Calculated properties

Compound & Symmetry & Case & Functional & Defect formation energy [eV] \\
\hline
BaEuSi4 & P-3m1 & neutral C interstitial, 24-atom cell, from the pure elements & DFT-PBE & 2.20 \\